Computed values

Task: estimate the MS2 result for tetragonal Co2 Ir1 Nb1 (P4/mmm, tetragonal).
Answer: DOS near E_F (about ±0.2 eV) 0.518 states/eV per atom and mean magnitude of the group velocity on the Fermi surface 3.836 10⁵ m/s

Q: What does DFT-r2SCAN give for Ba-122 (BaFe2As2) (remark: doubtful)?
A: The DOS near E_F (about ±0.2 eV) is 0.607 states/eV per atom.

Task: estimate the DFT-r2SCAN result for trigonal C2 Mo1 Si1 (P3m1, trigonal) (+1% (10-10) biaxial strain) (remark: doubtful: the average over energy may be far from the value at the Fermi level itself, and can even change the other way).
Answer: DOS near E_F (about ±0.2 eV) 0.281 states/eV per atom

Task: estimate the DFT-PBE result for cubic WC.
Answer: DOS near E_F (about ±0.2 eV) 0.526 states/eV per atom

Task: estimate the DFT-PBE result for C15 Au2Na (uniaxial ε_[110] = +1.5%, ε_⊥ = 0).
Answer: DOS near E_F (about ±0.2 eV) 0.249 states/eV per atom, energy difference ΔE with respect to the unstrained lattice 1.515 meV/atom and uniaxial stress (+ tensile, − compressive) 1.662 GPa

Q: What does GFN1-xTB (tight binding) give for monoclinic Pt3 S2 Se4 (Cm, monoclinic) (uniaxial ε_[001] = +2%, ε_⊥ = 0) (remark: doubtful: it relaxed to a cell whose proportions differ from the given one's by over 8%)?
A: The DOS near E_F (about ±0.2 eV) is 0.070 states/eV per atom, the energy difference ΔE with respect to the unstrained lattice is 0.897 meV/atom and the uniaxial stress (+ tensile, − compressive) is 0.774 GPa.

Task: estimate the DFT (LDA) result for orthorhombic Si2 Ta1 Ti1 (Cmmm, orthorhombic) (-0.8% (010) biaxial strain).
Answer: DOS near E_F (about ±0.2 eV) 0.505 states/eV per atom, energy difference ΔE with respect to the unstrained lattice 2.503 meV/atom and mean in-plane stress σ_∥ (positive = tensile) -3.412 GPa

Task: estimate the DFT-PBE result for monoclinic Ge2 Mg1 Sb4 Sn1 (Cm, monoclinic) (uniaxial [010] strain of +1.5%).
Answer: DOS near E_F (about ±0.2 eV) 0.390 states/eV per atom and uniaxial stress (+ tensile, − compressive) 1.074 GPa

Q: What does DFT-PBEsol give for hexagonal Co1 Ge2 Pd2 Ru1 (P-6m2, hexagonal)?
A: The DOS near E_F (about ±0.2 eV) is 0.823 states/eV per atom and the spin polarisation of the electronic states near the Fermi level is -13.01 %.

Q: What does DFT-PBEsol give for LiPd4CuAl2 (R-3m)?
A: The DOS near E_F (about ±0.2 eV) is 0.412 states/eV per atom.

Task: estimate the DFT-PBE result for tetragonal Se4 Si1 Zr1 (P-4m2, tetragonal) (at p = 2 GPa).
Answer: DOS near E_F (about ±0.2 eV) 0.173 states/eV per atom

Q: What does DFT (LDA) give for orthorhombic As3 In4 N1 (Cmmm, orthorhombic)?
A: The DOS near E_F (about ±0.2 eV) is 0.424 states/eV per atom.

Q: What does WC give for orthorhombic Fe2 Ni2 Pd1 Pt3 (Cmmm, orthorhombic)?
A: The DOS near E_F (about ±0.2 eV) is 0.889 states/eV per atom, the spin polarisation of the electronic states near the Fermi level is -51.90 % and the maximum atom-resolved spin moment is 3.110 Bohr magnetons.

Q: What does DFT-PBEsol give for cubic Al1 Au1 Cd1 Sc1 (F-43m, cubic)?
A: The DOS near E_F (about ±0.2 eV) is 0.339 states/eV per atom and the mean magnitude of the group velocity on the Fermi surface is 7.110 10⁵ m/s.

Task: estimate the DFT-PBE result for orthorhombic C3 Si7 (Imm2, orthorhombic) (at p = 16 GPa).
Answer: DOS near E_F (about ±0.2 eV) 0.257 states/eV per atom

Task: estimate the r2SCAN+SOC result for tetragonal Au1 Ni2 Ti1 Zn2 (P4mm, tetragonal) (-2.4% (100) biaxial strain).
Answer: DOS near E_F (about ±0.2 eV) 0.665 states/eV per atom

Q: What does DFT (LDA) give for TaNbN (Cm) (+4.5% biaxial strain in the (001) plane)?
A: The DOS near E_F (about ±0.2 eV) is 0.422 states/eV per atom.

Task: estimate the DFT (LDA) result for hexagonal Cu1 La1 Ni4 (P-6m2, hexagonal) (uniaxial ε_[0001] = +1.5%, ε_⊥ = 0).
Answer: DOS near E_F (about ±0.2 eV) 1.010 states/eV per atom and maximum atom-resolved spin moment 0.000 Bohr magnetons

Q: What does DFT-PBE give for monoclinic Au1 In2 Sn2 (C2/m, monoclinic)?
A: The DOS near E_F (about ±0.2 eV) is 0.439 states/eV per atom.

Q: What does DFT-r2SCAN give for monoclinic Ni1 Si4 Ti3 (Pm, monoclinic) (+0.75% (001) biaxial strain)?
A: The DOS near E_F (about ±0.2 eV) is 0.441 states/eV per atom.

Task: estimate the DFT-r2SCAN result for Li6CuGa (P-6m2).
Answer: DOS near E_F (about ±0.2 eV) 0.351 states/eV per atom

Q: What does DFT (LDA) give for orthorhombic Cu2GeSe3 (Imm2, orthorhombic) (-0.5% (001) biaxial strain)?
A: The DOS near E_F (about ±0.2 eV) is 0.159 states/eV per atom, the energy difference ΔE with respect to the unstrained lattice is 0.188 meV/atom and the mean in-plane stress σ_∥ (positive = tensile) is -0.324 GPa.

Task: estimate the DFT-PBEsol result for Ba2CeWS6 (P4/mmm) (remark: doubtful).
Answer: DOS near E_F (about ±0.2 eV) 0.478 states/eV per atom

Task: estimate the DFT-PBE result for fluorite-type PtSn2 (Fm-3m, cubic).
Answer: DOS near E_F (about ±0.2 eV) 0.361 states/eV per atom and mean magnitude of the group velocity on the Fermi surface 8.878 10⁵ m/s

Q: What does DFT-PBEsol give for AlB2-type HfB2 (P6/mmm, hexagonal)?
A: The DOS near E_F (about ±0.2 eV) is 0.092 states/eV per atom.

Q: What does DFT (LDA) give for monoclinic Ag1 Ga1 S1 Se1 (Pm, monoclinic) (-2.25% (010) biaxial strain, out-of-plane dimension fixed) (remark: doubtful)?
A: The DOS near E_F (about ±0.2 eV) is 0.335 states/eV per atom.

Q: What does rSCAN give for simple cubic Bi?
A: The DOS near E_F (about ±0.2 eV) is 0.554 states/eV per atom and the mean magnitude of the group velocity on the Fermi surface is 17.05 10⁵ m/s.

Task: estimate the DFT-PBEsol result for tetragonal O2 Sm2 Te1 (I4/mmm, tetragonal).
Answer: DOS near E_F (about ±0.2 eV) 3.036 states/eV per atom, spin polarisation of the electronic states near the Fermi level 96.43 % and maximum atom-resolved spin moment 5.116 Bohr magnetons

Task: estimate the AM05 result for MnP-type CrP (-4.5% (100) biaxial strain).
Answer: DOS near E_F (about ±0.2 eV) 0.798 states/eV per atom

Q: What does revPBE give for tetragonal C1 Co2 Fe1 Sn1 (P4/mmm, tetragonal)?
A: The DOS near E_F (about ±0.2 eV) is 0.658 states/eV per atom, the spin polarisation of the electronic states near the Fermi level is -3.98 % and the maximum atom-resolved spin moment is 1.499 Bohr magnetons.

Task: estimate the DFT-PBE result for orthorhombic Fe2 Ni5 Pt1 (Pmmm, orthorhombic) (-1% (001) biaxial strain).
Answer: DOS near E_F (about ±0.2 eV) 0.820 states/eV per atom, spin polarisation of the electronic states near the Fermi level -58.08 %, maximum atom-resolved spin moment 2.956 Bohr magnetons, energy difference ΔE with respect to the unstrained lattice 2.106 meV/atom and mean in-plane stress σ_∥ (positive = tensile) -2.754 GPa

Task: estimate the PBE+D3(BJ) result for hexagonal Ga1 Na1 S2 (P-6m2, hexagonal).
Answer: DOS near E_F (about ±0.2 eV) 0.609 states/eV per atom